LAK on r²SCAN geometries predicts that an H atom (of a hydroxyl; nearest O at 0.973 and 2.07 Å; its O has In at 2.13 Å (which has 5 O), In at 2.16 Å (6 O)) at interstitial H (charge +1; as a hydroxyl; nearest metals In at 2.6 Å, In at 2.7 Å, Ga at 2.9 Å, In at 3.0 Å and Ga at 3.1 Å) in amorphous oxide with a metal composition of In:Ga:Zn = 3:1:2 (remark: such values missed their lab check, which had only other elements; a learned potential made the glass) has an electric quadrupole coupling constant C_Q of the ²H nucleus of 0.271 MHz and an asymmetry η_Q of the quadrupole coupling tensor of 0.04.

ωB97M-V//r²SCAN+rVV10 gives the etch step *AlF3 + HCl(g) → *AlF3-Cl + H (on 1 O) (HCl splitting its H-Cl bond) on fluorinated α-Al2O3(0001), with 15.3 bridging F per nm² (surface area of 1.37 nm² per cell) (remark: not checked against measurements; a lower path may exist; a surface atom is also pulled from its site; the reacting atom has left the lattice) an E_a,rev of 3.97 eV.

DFT-HSE06 predicts that a Zn(Ga) center in β-gallia (space group No. 12) (charge +1, spin 1, on the Ga site with 4 O at a mean 1.84 Å, about Cs symmetry, nucleus: Ga with 6 O at 1.92 to 2.06 Å, 2.04 Å from the atom with the most spin, mean of 2 alike) has a net spin within the atom's Voronoi cell of -0.005 electrons, a PAW-sphere s spin population of the atom of -0.003 electrons and a net p-electron spin within the atom's projector augmented-wave sphere of -0.005 electrons.

binary-encounter-Bethe (BEB) theory on Hartree-Fock orbitals with an ωB97M-V threshold predicts that gaseous SiF3(SH) (name: trifluoro(sulfanyl)silane) (remark: not checked against measurements) has a maximum total electron-impact ionization cross section of 8.04 Å² and an electron ionization (EI) cross-section peak energy of 94 eV.

ωB97X-D3(BJ) gives gaseous AlMe2(OH2) (name: aquadimethylaluminium) a Hirshfeld charge on Al of 0.23 e, a net Hirshfeld charge of each methyl (CH3) ligand of -0.25 e, a Hirshfeld charge on the aqua ligand of 0.26 e, an unpaired spin population on aluminum from Hirshfeld analysis of 0.76, a Hirshfeld spin population on each methyl ligand of 0.08 and a Hirshfeld spin population on the aqua ligand of 0.06.

r²SCAN with semicore states predicts that a Ga atom (bonded to 4 O at 1.83 to 1.88 Å) in amorphous InGaZnO4 (cooled at 3 K/ps) (defect-free, quenched sample 3) (remark: such values missed their lab check; a learned potential made the glass) has a C_Q(⁷¹Ga) of 18.0 MHz.

r²SCAN-D4//ωB97X-D3(BJ) gives the gas-phase dissociative ionization e⁻ + Et2S2 → CH3CH2SSCH2CH2 + H⁺ + 2 e⁻ (parent molecule: diethyl disulfide) (remark: not checked against measurements) a minimum energy thermochemically required for the reaction at 0 K of 17.62 eV.

LAK on r²SCAN geometries predicts that an In atom (bonded to 5 O and 1 H; to 5 O without the defect; 2.44 Å from the defect) at interstitial H (charge -1; as H on metal; nearest metals In at 1.9 Å, In at 1.9 Å, In at 2.4 Å, Zn at 2.7 Å and In at 3.0 Å) in amorphous oxide with a metal composition of In:Ga:Zn = 10:1:1 (remark: such values missed their lab check, which had only other elements; a learned potential made the glass; usually not the lowest form at this charge) has a C_Q(¹¹⁵In) of 230 MHz.

HSE06 + Boltzmann transport with a constant relaxation time predicts that K2Mg5Sn3 (space group No. 139) (cell and coordinates from the r²SCAN meta-GGA) (remark: the same calculation in r2SCAN missed its lab check on Hall coefficients for a constant mean free path; a component's sign depends on the scattering that is assumed; so anisotropic that a polycrystal's value can lie far from the mean) has an ordinary low-field Hall coefficient R_H for B ∥ a at 295 K (negative for electrons) of -10.4 ×10⁻¹⁰ m³/C, an ordinary Hall coefficient R_0 in the low-field limit (T = 295 K, H ∥ c, negative for electrons) of 55.5 ×10⁻¹⁰ m³/C and a direction-averaged ordinary low-field Hall coefficient R_H at 295 K (negative for electrons) of 11.6 ×10⁻¹⁰ m³/C.

rev-vdW-DF2//r²SCAN+rVV10 predicts that MoOF4 adsorbed on hydroxylated monoclinic ZrO2(-111) with 4.5 bridging OH nm⁻² (A = 1.33 nm² per cell) (remark: not checked against measurements; includes a rearrangement of the surface) has a molecular ΔE_ads (negative for binding) of -2.55 eV.

RPBE predicts that the Si surface vacancy on CrB-structured ScSi(010) with mixed Sc–Si termination (bulk-terminated, minimum-surface-energy termination) (remark: not checked against measurements; uses lower magnetic states in which it wasn't relaxed) has a 300 °C effective formation energy referred to the bulk crystal at stoichiometry of 1.73 eV.

BEEF-vdW on rev-vdW-DF2 geometries predicts that an ordered monolayer of the alkene C13H26 (Si-H* + R-CH=CH2 → Si-CH2CH2R*, R = undecyl) on H-passivated Si(100)-2×1 surface with H–Si–Si–H dimers (3.38 molecules per square nanometre, with 2 in the computational cell) (remark: this kind of calculation missed its lab check; such changes were mostly too negative) has a ΔΦ (vacuum level shift, no band bending) of -0.63 eV.

scalar-relativistic ωB97M-V gives a free pair of neutral potassium and zinc atoms (lowest-energy state found, zero impact parameter, as a function of c.m. collision energy) (remark: not checked against measurements) a distance of closest approach at 1 eV of 2.499 Å, a distance of closest approach at 3 eV of 2.075 Å, a distance of closest approach at 10 eV of 1.604 Å, a distance of closest approach at 30 eV of 1.273 Å, a distance of closest approach at 100 eV of 0.963 Å and a distance of closest approach at 300 eV of 0.717 Å.

harmonic transition-state theory on RPBE//rev-vdW-DF2 predicts that *CH2OH → *CH2 + *OH on the Al-terminated (110) facet of Al3Ti has a log10 of the forward rate constant in s⁻¹ at 200 °C of 5.4, a log10 of the forward rate constant in s⁻¹ at 300 °C of 6.7, a log10 of the forward rate constant in s⁻¹ at 400 °C of 7.6 and a log10 of the reverse rate coefficient in s⁻¹ per surface site at 300 °C, for unit coverages of the reacting species of -5.1.

ωB97M-V/SMD//B3LYP-D4 with no outer waters and a literature proton hydration energy gives the aqueous ionization of [Cu(NO3)(H2O)5]⁺ to [Cu(NO3)(OH)(H2O)3] and H⁺ accompanied by H2O loss (ligand, in any protonation state: nitrate) (remark: this method missed its lab check; the method's mean absolute error on like measurements is 4.1 log units) a pKa value at 25 °C of 3.6 and a standard reaction free energy ΔG° at 25 °C of 20.4 kJ mol⁻¹.

ωB97M-V//ωB97X-D3(BJ) predicts that the gas-phase reaction of NbCl5 with CH3CH(CH3)OH to form Nb(CH3CH(CH3)O)Cl4 by proton transfer and HCl elimination (remark: this method missed its lab check on transition metals' reaction enthalpies) has a Δ_rH(298 K) of -48.9 kJ mol⁻¹, a free enthalpy of reaction Δ_rG at 100 °C and 1 bar of -42.8 kJ mol⁻¹, a free enthalpy of reaction Δ_rG at 200 °C and 1 bar of -40.4 kJ mol⁻¹, a free enthalpy of reaction Δ_rG at 300 °C and 1 bar of -37.9 kJ mol⁻¹ and a free enthalpy of reaction Δ_rG at 400 °C and 1 bar of -35.4 kJ mol⁻¹.